{"formula": "Ba2Cu3Si", "sg": "#191", "xc": "r2SCAN", "compression modulus [GPa]": 47}
{"formula": "CuZr8N8S5", "sg": "#10", "xc": "r2SCAN", "compression modulus [GPa]": 150}
{"formula": "YCuO2", "sg": "#139", "xc": "r2SCAN+U", "compression modulus [GPa]": 82}
{"formula": "Y4TeS5", "sg": "C2", "xc": "r2SCAN+rVV10", "compression modulus [GPa]": 70}
{"formula": "Zn2Ta3O5N3", "sg": "#36", "xc": "PBEsol", "compression modulus [GPa]": 153}
{"formula": "In2AlN3", "sg": "#44", "xc": "r2SCAN", "compression modulus [GPa]": 161}
{"formula": "Ni31Si12", "sg": "#150", "xc": "r2SCAN", "compression modulus [GPa]": 223}
{"formula": "Ba2Be2ZrO6", "sg": "#12", "xc": "r2SCAN", "compression modulus [GPa]": 111}